First-principles data

- Al4Sb3As [No. 215], K substituting for Al (K_Al), ordered compound, μ_i set to the pure elements: r2SCAN+rVV10 with HSE06 band edges (remark: not converged with the cell's size; not checked against measurements) defect formation energy E^f for a mid-gap Fermi level 2.36 eV, lowest-formation-energy charge state at midgap -1 e
- Mg3CdTe4 [P-43m], Cu on Mg's site, an ordered alloy, with the pure elements as reservoirs: r2SCAN+rVV10 with HSE06 band edges (remark: not checked against measurements) defect formation energy E^f for a mid-gap Fermi level 2.41 eV, lowest-formation-energy charge state at midgap -1 e
- Zn7MgSe8 [No. 216], Nb substituting for Mg (Nb_Mg), ordered compound, μ_i set to the pure elements: r2SCAN with HSE06 band edges (remark: not checked against measurements) defect formation energy E^f for a mid-gap Fermi level 2.52 eV, lowest-formation-energy charge state at midgap 1 e
- Zn3MgSe4 [No. 215], Ru interstitial (Ru_i), ordered compound, μ_i set to the pure elements: rev-vdW-DF2 with HSE06 band edges (remark: a lower state may be missing; not checked against measurements) defect formation energy E^f for a mid-gap Fermi level 3.43 eV, lowest-formation-energy charge state at midgap 1 e
- galena (PbS), W substituting for Pb (W_Pb), chemical potentials referenced to the elemental phases: HSE (remark: a hybrid suits this metal reservoir poorly; not checked against measurements) defect formation energy E^f for a mid-gap Fermi level 1.62 eV, lowest-formation-energy charge state at midgap 2 e, defect formation energy ΔH_D,q (q = +4, E_F = E_V) 0.24 eV, defect formation energy ΔH_D,q (q = +3, E_F = E_V) 0.47 eV, defect formation energy ΔH_D,q (q = +2, E_F = E_V) 0.82 eV, defect formation energy ΔH_D,q (q = +1, E_F = E_V) 1.35 eV
- ZrHfO4 [No. 65], Co substituting for Hf (Co_Hf), chemical potentials referenced to the elemental phases: r2SCAN with HSE06 band edges (remark: not checked against measurements) defect formation energy E^f for a mid-gap Fermi level 8.03 eV, lowest-formation-energy charge state at midgap -2 e